optB88-vdW//rev-vdW-DF2 gives SiHCl3* on mixed Ru/Si-terminated RuSi(110) (CsCl structure) (remark: the same calculation in rev-vdW-DF2 missed its lab check; some starts fell apart, so it may be short-lived) a binding energy to the surface (negative if bound) of -0.43 eV and an E_f [HCl(g)/SiH4(g)/H2(g) reference] of -2.92 eV.
vdW-DF2 predicts that SiF4 on Ir(111) bearing a (2×2) quarter layer of O at fcc sites (coverage 0.98 per nm², intact) (remark: not checked against measurements) has a ΔE_ads (negative means binding) of -0.29 eV.
RPBE-D3//r2SCAN+rVV10 gives 1,2,4-triazole adsorbed on Si0.5Ge0.5(100)-(2×1), with one H on each dimer atom (coverage 0.82 per nm², intact) (remark: not checked against measurements; one random arrangement of the alloy) a ΔE_ads (negative means binding) of -0.26 eV.
r2SCAN+rVV10 predicts that ZrCl4 on clean monoclinic HfO2(001) (coverage 0.95 per nm², intact) (remark: not checked against measurements; partly dissociated, with a bond stretched by over 18%; the surface is metastable, as it has a lower form; a bond of the surface opens) has a ΔE_ads (negative means binding) of -4.40 eV.
rev-vdW-DF2 gives atomic I adsorbed on Si-terminated Mo3Si(110) precovered with 8.9 Si per nm² (1.35 nm² cell) (remark: this method missed its lab check on clean surfaces) a binding energy to the surface (negative if bound) of -2.49 eV and a change in adsorbate binding energy from the clean surface (positive = weakened, negative = strengthened) of 0.07 eV.
ωB97M-V//r2SCAN+rVV10 gives HNEt2 adsorbed on Si(100)-(2×1), with one H on each dimer atom (coverage 0.85 per nm², intact) (remark: not checked against measurements) a ΔE_ads (negative means binding) of -0.43 eV.
rev-vdW-DF2 predicts that CO adsorbed on Al/Ni-terminated NiAl(110) precovered with 8.5 CO per nm² (0.94 nm² cell) (remark: this method missed its lab check on clean surfaces) has a binding energy to the surface (negative if bound) of -0.35 eV and a change in adsorbate binding energy from the clean surface (positive = weakened, negative = strengthened) of 0.93 eV.
optB88-vdW//rev-vdW-DF2 predicts that Ru(C2H5)Cp(CO)2 adsorbed on Ru(0001) precovered with 5.0 O per nm² (1.59 nm² cell) (remark: the same calculation in rev-vdW-DF2 missed its lab check on clean surfaces) has a binding energy to the surface (negative if bound) of -2.10 eV and a change in adsorbate binding energy from the clean surface (positive = weakened, negative = strengthened) of 0.55 eV.
r2SCAN+rVV10 gives Hf(OiPr)4 adsorbed on amorphous SiO2 with 4.1 F per nm² (coverage 0.69 per nm², intact) (remark: not checked against measurements; one small patch, and a learned potential made the glass; counts from the monomer, though the vapour can be largely dimers; the surface is metastable, as it has a lower form) a ΔE_ads (negative means binding) of -1.40 eV.
optB88-vdW//rev-vdW-DF2 gives HI adsorbed on Si-terminated tetragonal MoSi2(112) (remark: the same calculation in rev-vdW-DF2 missed its lab check; some starts fell apart, so it may be short-lived) a binding energy to the surface (negative if bound) of -0.37 eV.
r2SCAN+rVV10//rev-vdW-DF2 predicts that SiCl3CH3 on Si-terminated tetragonal WSi2(112) (remark: the same calculation in rev-vdW-DF2 missed its lab check) has a binding energy to the surface (negative if bound) of -0.46 eV and a formation energy (gas-phase reference states: CH4, SiH4, HCl, H2) of -2.95 eV.
r2SCAN+rVV10 gives SiMe3(OMe) adsorbed on bare θ-TaN(0001), ending in Ta (coverage 1.12 per nm², intact) (remark: this method missed its lab check; the surface is metastable, as it has a lower form; at best metastable, as a reacted form is lower in r2SCAN+rVV10) a ΔE_ads (negative means binding) of -1.10 eV.
optB88-vdW//rev-vdW-DF2 gives BH3(ads) on (CH3)3CN-precovered Mo(110) with a (CH3)3CN areal density of 1.7 × 10^14 cm⁻² (1.75 nm² cell) (remark: the same calculation in rev-vdW-DF2 missed its lab check on clean surfaces) a binding energy to the surface (negative if bound) of -2.86 eV.
r2SCAN+rVV10//rev-vdW-DF2 gives BH2OC(CH3)(CHC(CH3)(O)) adsorbed on Pt(111) (remark: the same calculation in rev-vdW-DF2 missed its lab check) a binding energy to the surface (negative if bound) of -0.97 eV and a formation energy (gas-phase reference states: BH3, H2O, CH4, H2) of 3.29 eV.
r2SCAN+rVV10 gives trimethylindium adsorbed on clean RuAl(110) (coverage 1.00 per nm², intact) (remark: this method missed its lab check; at best metastable, as a reacted form is lower in r2SCAN+rVV10) a ΔE_ads (negative means binding) of -1.56 eV.
RPBE-D3//r2SCAN+rVV10 gives hydroxylated anatase TiO2(001) (4.7 terminal OH per nm²) with adsorbed SiH3Cl (coverage 0.78 per nm², intact) (remark: not checked against measurements; partly dissociated, with a bond stretched by over 18%; the real surface's reconstruction is left out) a ΔE_ads (negative means binding) of -0.24 eV.
ωB97M-V//r2SCAN+rVV10 gives TiCl4 adsorbed on fluorinated monoclinic ZrO2(001) with 7.5 bridging F per nm² (coverage 0.93 per nm², intact) (remark: not checked against measurements) a ΔE_ads (negative means binding) of -2.07 eV.
optB88-vdW//rev-vdW-DF2 gives Al(MeCp) adsorbed on Al/Sc-terminated Al3Sc(111) (remark: the same calculation in rev-vdW-DF2 missed its lab check) a binding energy to the surface (negative if bound) of -1.82 eV and a ΔEf (vs. Al(s), CH4(g), H2(g)) of 5.28 eV.
RPBE-D3//r2SCAN+rVV10 predicts that HfCl4 adsorbed on Ge(110)-(1×1)-H with monolayer H termination of the top Ge atoms (coverage 0.74 per nm², intact) (remark: not checked against measurements) has a ΔE_ads (negative means binding) of -0.42 eV.
optB88-vdW//rev-vdW-DF2 gives Al(CH3)F2 adsorbed on Rh(111) (remark: the same calculation in rev-vdW-DF2 missed its lab check; some starts fell apart, so it may be short-lived) a binding energy to the surface (negative if bound) of -1.25 eV and a formation energy taking Al(s), CH4(g), HF(g) and H2(g) as the reference states of -3.60 eV.
RPBE//rev-vdW-DF2 gives CoCp(CO)2 adsorbed on Al/Co-terminated CoAl(110) (remark: the same calculation in rev-vdW-DF2 missed its lab check; the program warned about an electronic state) a binding energy to the surface (negative if bound) of -1.26 eV and a formation energy taking Co(s), CH4(g), H2O(g) and H2(g) as the reference states of 9.19 eV.
rev-vdW-DF2 predicts that CH3CN_ads on copper (111) (remark: this method missed its lab check) has a binding energy to the surface (negative if bound) of -0.48 eV and an E_f [CH4(g)/NH3(g)/H2(g) reference] of 2.93 eV.
RPBE-D3//r2SCAN+rVV10 gives SiMe2(NMe2)2 adsorbed on amorphous Si2N2O with 1.7 NH2, 3.4 OH and 3.4 NH per nm² (coverage 0.85 per nm², intact) (remark: not checked against measurements; one small patch, and a learned potential made the glass; the surface is metastable, as it has a lower form) a ΔE_ads (negative means binding) of -0.88 eV.
rev-vdW-DF2 predicts that CO on Ni-terminated δ-Ni2Si(100), axes b < a < c (remark: this method missed its lab check) has a binding energy to the surface (negative if bound) of -1.84 eV and an E_f [CH4(g)/H2O(g)/H2(g) reference] of 0.92 eV.
rev-vdW-DF2 gives CpH adsorbed on Si-terminated ZrSi2(021) (axes c < a < b) (remark: this method missed its lab check) a binding energy to the surface (negative if bound) of -1.49 eV and a formation energy referenced to gas-phase CH4 and H2 of 4.51 eV.
optB88-vdW//rev-vdW-DF2 gives CH3 adsorbed on Al-terminated θ-CuAl2(001) precovered with 4.1 CH3 per nm² (1.46 nm² cell) (remark: the same calculation in rev-vdW-DF2 missed its lab check on clean surfaces; the surface itself rearranges) a binding energy to the surface (negative if bound) of -2.33 eV and a change in adsorbate binding energy from the clean surface (positive = weakened, negative = strengthened) of -0.03 eV.
RPBE-D3//r2SCAN+rVV10 gives Ga(NMe2)3 adsorbed on bare wurtzite ZnO(10-10) (coverage 0.75 per nm², intact) (remark: not checked against measurements; counts from the monomer, though the vapour can be largely dimers) a ΔE_ads (negative means binding) of -3.37 eV.
RPBE-D3//r2SCAN+rVV10 gives adsorbed O3 on clean GaN(10-10) (coverage 1.01 per nm², intact) (remark: not checked against measurements; at best metastable, as a reacted form is lower in r2SCAN+rVV10) a ΔE_ads (negative means binding) of -2.04 eV.
r2SCAN+rVV10 predicts that 1,3-dimethylimidazol-2-ylidene adsorbed on β-Si3N4(0001) with 6.0 NH2 and 6.0 NH per nm² (coverage 0.67 per nm², intact) (remark: not checked against measurements) has a ΔE_ads (negative means binding) of -0.61 eV.
HSE06-D3//r2SCAN+rVV10 gives HfBr4 adsorbate on a hydroxylated α-Al2O3(0001) surface with a bridging OH coverage of 15.3 per nm² (coverage 0.73 per nm², intact) (remark: not checked against measurements) a ΔE_ads (negative means binding) of -3.15 eV.
RPBE//rev-vdW-DF2 predicts that SiF3I adsorbed on Si-terminated CoSi2(111) (remark: the same calculation in rev-vdW-DF2 missed its lab check) has a binding energy to the surface (negative if bound) of 0.15 eV and a formation energy (gas-phase reference states: HF, SiH4, HI, H2) of -3.83 eV.
r2SCAN+rVV10 gives atomic F adsorbed on fluorinated rutile SnO2(110), with 4.7 terminal F and 4.7 bridging F per nm² (coverage 0.78 per nm²) (remark: not checked against measurements; depends on the slab's thickness) a ΔE_ads (negative means binding) of -0.56 eV and an Ead referenced to 0.5 F2 of 0.30 eV.